At the B3PW91 level, Rb2TeO4 [I4/mmm] shows a calculated largest energy gap near the Fermi level of 3.103 eV and a calculated energy separation between the highest filled and lowest empty states of 3.103 eV. According to optB86b-vdW+SOC, a (010) film of TaRu (about 10 Å thick) has a calculated band gap of 0.00 eV. According to DFT-r2SCAN, Fe2Pt(001) [I41/amd] (11.3 Å slab) has a specific surface energy of 2.04 J m-2. At the WC level, Ti3Fe5RuSi3 [Imm2] (remark: doubtful: it includes the strain energy of another functional's geometry) shows a heat of formation of -0.76 eV per atom. At the DFT-r2SCAN level, neutral antisite scandium on the rhodium sublattice (Sc_Rh) (14-fold site) in Sc2VRh5B2 [P4/mbm] (40-atom host supercell) shows a density of states N(E) averaged over approximately EF ± 0.4 eV of 0.406 states/eV per atom, a spin polarization near the Fermi level of 32.37 %, a cell spin magnetic moment of 6.384 μ_B and a maximum spin magnetic moment on a single atom of 1.472 μ_B. At the PET-OMat-S (machine-learned potential) level, Co4Fe4PdPt3Ni4 [C2/m] shows a speed of sound (shear waves, polycrystal) of 2.808 km s⁻¹ and a Debye temperature ΘD from the average sound velocity of 401.0 K. At the DFT (LDA) level, neutral copper in an interstitial position (Cu_i) in ordered In0.25Ga0.75As0.75Sb0.25 [Amm2] (32-atom supercell, referenced to the pure elements) (remark: doubtful: it includes the strain energy of another functional's geometry) shows a defect formation enthalpy ΔHf of 1.43 eV. At the mBEEF level, Hf substituting for W in WRuB4 [P-6m2] (1 in 4) (remark: doubtful: it includes the strain energy of another functional's geometry) shows a substitution energy E_sub of 0.92 eV. According to PBEsol+D3(BJ), TeP2O6F2 [P-3] has a calculated band gap of 3.89 eV. According to WC, Ti3Ir2CuGaAl2 [Amm2] has a density of states N(E) averaged over approximately EF ± 0.4 eV of 0.523 states/eV per atom. According to DFT-PBEsol, a nickel atom occupying an iron lattice site (NiFe) (next to 6 Al and 2 Ga) in ordered FeGa0.25Al0.75 [Pmmm] (sublattice concentration 1/16) has a unit-cell parameter a of 2.854 angstrom, a lattice constant b of 4.018 angstrom, a unit-cell edge length c of 8.043 angstrom, a mean distance between the dopant and its 8 nearest neighbours of 2.481 angstrom and a volumetric strain based on volume per atom of -0.079 %. According to optPBE-vdW, Y3LuSi4 [Cm] has a V/N of 21.5 Å³/atom. According to DFT-PBEsol, Sr2CuCrO3S(100) [P4/nmm] (7.7 Å slab) has a specific surface energy of 0.91 J m-2. According to vdW-DF, V3IrRh [Cmmm] (remark: doubtful: it includes the strain energy of another functional's geometry) has an alloy formation enthalpy from the I4/mmm parent compounds V3Rh2 and V3Ir2 of -2.342 meV atom⁻¹. According to DFT-PBEsol, a (001) film of GeO2 (about 10 Å thick, with Te for the outermost O) has an electron affinity χ of 4.18 eV. At the DFT-r2SCAN level, the (010) surface of MgPd3P [P21/m] (3.9 Å film) shows a density of states N(E) averaged over approximately EF ± 0.2 eV of 0.396 states/eV per atom. According to DFT-HSE06, a hafnium atom occupying a zirconium lattice site (HfZr) (10-fold site) in Zr2CuSi4 [Cmcm] (with 12.5% hafnium) has a density of states N(E) averaged over approximately EF ± 0.4 eV of 0.208 states/eV per atom. At the MACE-MPA-0 (machine-learned potential) level, RhPt2CuNi4 [I4/mmm] shows a heat of formation of -0.05 eV per atom. According to WC, Ca2La2Ru [P4/mmm] has a density of states N(E) averaged over approximately EF ± 0.4 eV of 0.950 states/eV per atom. According to DFT-HSE06, the (110) surface of Ta2W3 [P4/mmm] (9.0 Å film) has a work function Φ of 4.82 eV. According to mBEEF, an iridium atom occupying a tantalum lattice site (IrTa) in B-Ta2O5 (with 12.5% iridium) has a cell spin magnetic moment of 1.999 μ_B and a maximum spin magnetic moment on a single atom of 1.059 μ_B. According to MACE-MPA-0 (machine-learned potential), Sc6HfZr [Pmm2] has a speed of sound (shear waves, polycrystal) of 2.975 km s⁻¹ and a Debye temperature ΘD from the average sound velocity of 342.3 K. According to DFT-HSE06, the (100) surface of Ag8As [I4/mmm] (4.3 Å film) has a work function Φ of 3.87 eV. According to rev-vdW-DF2, a neutral lithium vacancy (VLi) in LiSnS2 [R-3m] (28-atom host supercell) has a density of states N(E) averaged over approximately EF ± 0.4 eV of 0.354 states/eV per atom.